formula & space group & case & functional & atomic volume [Å³/atom] \\
\hline
GeZr$_{2}$SiO$_{8}$ & Cmm2, No. 35 & Cmm2 chemical order, 60% hetero-pairs & r2SCAN meta-GGA & 10.6 \\